DFT results

TiN(111), with a full layer of O in the places of the next N, after adsorbing 9.7 Cl per nm² (in-plane supercell area: 0.93 nm2) was studied in r2SCAN+rVV10 (remark: a rebuilt layer, which a real surface needn't reach; from a provisional projection), where its ICOHP_avg(Cl–Ti) for introduced Cl bound to 3 Ti (the highest of them more than 0.6 Å above that Cl) equals -1.88 eV and its mean ICOBI per Cl–Ti bond for added Cl coordinated to 3 Ti and lying more than 0.6 Å below at least one of them equals 0.29.
hydroxylated anatase TiO2(001), with 4.7 terminal OH per nm², after replacing 4.7 OH per nm² by Cl (1.28 nm² cell) was studied in r2SCAN+rVV10 (remark: from a provisional projection), where its ICOHP(Cl-Ti), mean for added Cl bonded to 1 Ti equals -4.87 eV and its mean BO(Cl–Ti) by ICOBI, added Cl bonded to 1 Ti equals 1.04.